First-principles data

With TASK, we obtain for a near-interface Ge dangling bond backed by three Ge, GeO₂ on Ge(001) (1.4 Å on the germanium side of interface no. 2) (remark: one site in one model; one charge is only metastable; the same calculation in HSE06 failed its lab check on Si and SiC) an Et − Ev (+1/0), Ge of -0.68 eV.